Calculated properties

Calculations on Dy2Zn(SO4)2(TeO3)2 (space group P-1, triclinic) with r²SCAN (remark: 4f levels left out) yield a calculated V(∂E_g^dir/∂V) of -0.22 eV and a bulk modulus of elasticity of 49.8 GPa.